Calculations on LiCuO (I4/mmm, No. 139) with r2SCAN+U yield a mass per unit volume of 4.25 g/cm^3 and an E<sub>hull</sub> (compound itself excluded from the hull) of -30 meV atom⁻¹.
With r2SCAN, we obtain for MgCd<sub>2</sub>Sb<sub>2</sub> (P4<sub>2</sub>/nmc, No. 137) a mass per unit volume of 5.39 g/cm^3, an E<sub>hull</sub> (compound itself excluded from the hull) of 1 meV atom⁻¹ and a cohesive energy of the solid of 2.02 eV/atom.